{"formula": "TiSTe", "sg": "P-6m2", "case": "at 1.5 GPa", "xc": "DFT-LDA", "net magnetization [μ_B/atom]": 0.00}